compound  symmetry  case  functional  remark  result
FeMoAs₂  Pmn2₁  -  r2SCAN  -  DOS near E_F (about ±0.4 eV) 0.522 states/eV per atom; spin polarization near the Fermi level -31.18 %; maximum site-projected spin moment 2.418 μB
ZrTa₄C₅  I4/m  neutral carbon monovacancy (next to 4 Ta and 2 Zr), 30-atom cell  vdW-DF-cx  -  DOS near E_F (about ±0.4 eV) 0.326 states/eV per atom
BaTiGe  P4/nmm  under -1.6% of biaxial strain in the (001) plane  PBEsol  -  DOS near E_F (about ±0.4 eV) 1.195 states/eV per atom
alpha-LiBi  -  lithium-site zinc, 25% Zn  PBEsol  -  DOS near E_F (about ±0.4 eV) 0.362 states/eV per atom
ordered NbW₀.₅Mo₀.₅S₄  Pmm2  neutral molybdenum on the sulfur site (site 2 of 4), 24-atom cell  GFN1-xTB (tight binding)  doubtful: the average over energy may be far from the value at the Fermi level itself, and can even change the other way  DOS near E_F (about ±0.4 eV) 0.778 states/eV per atom
TaNbCN  P3  neutral niobium monovacancy (3-fold site), 36-atom cell  PBE  -  DOS near E_F (about ±0.4 eV) 0.297 states/eV per atom
CoNiSi₄  P4/mmm  -  RPBE  -  DOS near E_F (about ±0.4 eV) 0.189 states/eV per atom
HfTaTe4  P-3m1  Zr substituting for Hf, 1 in 4  r2SCAN+D3(BJ)  -  DOS near E_F (about ±0.4 eV) 0.418 states/eV per atom
LuGa3  Pm-3m  -  r2SCAN  doubtful  DOS near E_F (about ±0.4 eV) 0.291 states/eV per atom
ordered Hf₀.₇₅Zr₀.₂₅N  Pm3̄m  neutral hafnium on the zirconium site, 32-atom cell  PBEsol  -  DOS near E_F (about ±0.4 eV) 0.293 states/eV per atom
Ti₆IrAu  Pm3̄  gold-site cadmium, 1 in 4  LDA  -  DOS near E_F (about ±0.4 eV) 1.202 states/eV per atom
MoVS₂Se₂  P3m1  molybdenum-site tungsten, 1 in 4  LDA  -  DOS near E_F (about ±0.4 eV) 0.382 states/eV per atom; spin polarization near the Fermi level -9.57 %; total spin magnetic moment of the cell 1.774 μB; maximum site-projected spin moment 0.415 μB
ordered Hf₀.₂₅Ti₀.₇₅Si  Pm  neutral silicon monovacancy (site 1 of 4), 32-atom cell  PBEsol  -  DOS near E_F (about ±0.4 eV) 0.517 states/eV per atom
Cu5AuSn2  Amm2  -  PBE  -  DOS near E_F (about ±0.4 eV) 0.283 states/eV per atom
ordered Hf₀.₂Zr₀.₈N  Immm  -  RPBE  -  DOS near E_F (about ±0.4 eV) 0.324 states/eV per atom
LaMnSi2  Cmcm  neutral La vacancy, 32-atom cell  PBEsol  -  DOS near E_F (about ±0.4 eV) 0.554 states/eV per atom; spin polarization near the Fermi level -20.45 %; total spin magnetic moment of the cell 14.03 μB; maximum site-projected spin moment 1.808 μB
TaGe₂  P3₂12  neutral hydrogen interstitial, 27-atom cell  PBEsol  -  DOS near E_F (about ±0.4 eV) 0.312 states/eV per atom
TaSnS2  P63/mmc  neutral O interstitial, 32-atom cell  PBE  -  DOS near E_F (about ±0.4 eV) 0.301 states/eV per atom
HfZrCN  R3m  O substituting for N, 25% O  PBEsol  -  DOS near E_F (about ±0.4 eV) 0.246 states/eV per atom
rock-salt EuS  -  sulfur-site antimony, 25% Sb  PBE  -  DOS near E_F (about ±0.4 eV) 1.037 states/eV per atom; spin polarization near the Fermi level 96.37 %; total spin magnetic moment of the cell 27 μB; maximum site-projected spin moment 6.543 μB
Pd₃Li₃Al₂  Pmm2  palladium-site silver (site 1 of 2), 1 in 12  optB86b-vdW  -  DOS near E_F (about ±0.4 eV) 0.401 states/eV per atom
BaMg₄La  F4̄3m  neutral lanthanum self-interstitial, 24-atom cell  PBEsol  -  DOS near E_F (about ±0.4 eV) 0.862 states/eV per atom
C54 TiSi2  Fddd  Sn substituting for Si, under -3% of biaxial strain in the (010) plane, 4.17% Sn  PBE  -  DOS near E_F (about ±0.4 eV) 0.353 states/eV per atom
AuSbTe₂  R3m  -  PBE+D3(BJ)  -  DOS near E_F (about ±0.4 eV) 0.586 states/eV per atom